Simulation summary

1. Ta6Mo (I4/mmm), at 3 GPa: WC V/N 17.1 Å³/atom
2. L12 Co3Ti (Pm-3m), -1.5% [111] uniaxial strain: r2SCAN (remark: doubtful) D(E) averaged from about 0.2 eV below to about 0.2 eV above E_F 0.831 states/eV per atom, mean Fermi velocity ⟨v_F⟩ 2.819 10⁵ m/s, spin polarisation near the Fermi level -92.01 %, maximum site-projected spin moment 1.269 Bohr magnetons, strain energy E_s 3.015 meV/atom, uniaxial stress σ (positive in tension) -5.244 GPa
3. GeRh2SiSr (I4mm): PBEsol bulk modulus B 102 GPa
4. H6NaO6P (P212121), at 5 gigapascals: r2SCAN lowest zone-center optical phonon frequency (negative if imaginary) 75.68 cm⁻¹, average ε_∞ 2.319, mean long-wavelength refractive index 1.523; vs measured: H6NaO6P (orthorhombic, P212121) at ambient pressure: refractive index = 1.4629 (single listed value)
5. S7SeTi2Zr2 (P3m1): PET-OMat-S+D3(BJ) (machine-learned potential) VRH shear modulus G 29.02 GPa, polycrystalline Young's modulus (Hill) 70.86 GPa, C11 125.9 GPa, C12 28.88 GPa, C13 12.21 GPa, C33 56.31 GPa
6. BaGa4O7 (Pmn21), (001)-plane biaxial strain: +1%, cell clamped out of plane: HSE06 nearest-neighbor distance averaged over all atoms 1.885 Å, shortest bond length from O to its first coordination sphere 1.811 Å, maximum first-shell O–neighbour separation r_max 1.895 Å
7. Pb3S8Sn3Zn2 (Cm): PBEsol E_form -0.47 eV/atom
8. BiFeO6SnSr (R3), cell parameters taken from SrBiFeTiO6: PBEsol total magnetic moment per atom 0.50 μ_B/atom
9. F6Mg2Pb (P-31m): mTASK electron effective mass 1.22 m0
10. C4H7BrINS2 (Cc): HSE06+D3(BJ) calculated smallest direct gap 3.489 eV
11. SnGeSSe3 (P21/m), +1.5% biaxial strain in the (100) plane: optPBE-vdW strain energy E_s 4.085 meV/atom, average of the two in-plane principal stresses (tension taken as positive) 1.691 GPa
12. S (P3221), biaxial ε_∥ = +4.5%, (11-20) plane: r2SCAN+D3(BJ) calculated smallest direct gap 1.874 eV
13. Pb2S3Sn (Amm2): PBEsol reciprocal of the direction-averaged inverse hole effective mass 0.173 m0
14. F4O2Os (P61), (0001)-plane biaxial strain: +1.5%, cell clamped out of plane: r2SCAN+D3(BJ) (remark: without LO-TO splitting) maximum zone-center phonon frequency (no LO-TO splitting) 1020 cm⁻¹
15. Al4AsNP2 (P3m1): GFN1-xTB (tight binding) VRH shear modulus G 30.01 GPa, polycrystalline Young's modulus (Hill) 78.93 GPa, C11 117.5 GPa, C12 55.34 GPa, C13 42.17 GPa, C33 126.4 GPa
16. F2InTl (Amm2): optB88-vdW (remark: without LO-TO splitting) maximum zone-center phonon frequency (no LO-TO splitting) 241 cm⁻¹